First-principles data

ZrTi2V6 (C2/m)
functional: PBEsol
bulk modulus B: 146 GPa

Cr₄GaIn (P4/nmm)
functional: r2SCAN
remark: doubtful
net spin moment: 0.0 Bohr magnetons per atom

TiAlN2 (Cm)
functional: MACE-MPA-0 (machine-learned potential)
formation energy: -1.4 eV per atom

Al₅IrNi₃Ru (Cm)
functional: SevenNet-0 (machine-learned potential)
bulk modulus B: 113 GPa

Fe₂Ge₂Y (I4/mmm)
functional: MGGAC
density of states N(E) averaged over approximately EF ± 0.2 eV: 0.371 states/eV per atom
electron spin polarization in an energy window around EF: -25.76 %
maximum site-projected spin moment: 2.857 μ_B

Fe₃Ni (Immm), at 8 GPa
functional: SOGGA
net spin moment: 2.0 Bohr magnetons per atom

Cu2HgSnSe2Te2 (P1), P1 order with 50% unlike pairs
functional: PBEsol
formation energy: -0.1 eV per atom

CuNCO (P21/m), -1.5% biaxial strain in the (001) plane
functional: LDA
conduction-band effective mass: 1.23 m0

Co7LiCu4 (Pmm2)
functional: PBEsol
volume: 11 Å3/atom

AuS₂V (R-3m), at 15 GPa
functional: LDA
density of states N(E) averaged over approximately EF ± 0.2 eV: 0.397 states/eV per atom
average vF: 3.952 10⁵ m/s

Cl₅La₂Na₂Sb (I4/mmm), at 2 GPa
functional: TASK
calculated VBM–CBM gap: 0.5 eV

FeIrZr₂ (P4/mmm), spins 120° spiral
functional: PBEsol
net spin moment: 0.0 Bohr magnetons per atom